Simulation summary

[TASK] an O vacancy near the interface of SiO2 on the polar faces of 4H-SiC (model 3), 0.8 Å into the amorphous SiO2 from interface 1, the Si face, (0001), of 4H-SiC against SiO2, at a site bonded to 2 Si (remark: one site in one model; a metastable level in HSE06; the same calculation in HSE06 missed its lab check): defect level (+2/+1) above EV of 4H-SiC = 0.23 eV